{"formula": "GeRh2Tb2", "sg": "C2/c, monoclinic", "xc": "r²SCAN", "heat of formation [eV per atom]": -0.96}
{"formula": "Sc2Cu2Zn15", "sg": "R-3m", "xc": "r²SCAN", "heat of formation [eV per atom]": -0.20}